Calculated properties

With r²SCAN, we obtain for tetragonal Al2GaFe5 [I4/mmm] a density of 6.67 g/cm³ and a cohesive energy of 4.28 eV/atom.
With r²SCAN, we obtain for GdCo2In [Pmma] a volume of 18 Å³/atom.
With HSE, we obtain for rhombohedral Al5Y9S21 [R3] an energy of formation of -1.9 eV/atom.
With PBEsol, with HSE06's band energies, we obtain for tetragonal CuPN2 [I-42d] an acoustic phonons' share of the electrons' resistance, to the nearest 5% of 5 %, a momentum relaxation time of electrons of 160 fs, an electron mobility from full matrix elements, along the best axis of 750 cm²/(V s), a size of the Seebeck coefficient with 10¹⁸ electrons per cm³, by that model of 320 μV/K, an electrons' density-of-states mass on HSE06's bands of 0.39 mₑ and an electron mobility in the basal plane, where the crystal is tetragonal, trigonal or hexagonal of 750 cm²/(V s).